Calculations on Al1 Sb2 Sc1 (P3m1, No. 156) with hybrid DFT (HSE06) yield a calculated electronic band gap of 1.62 eV.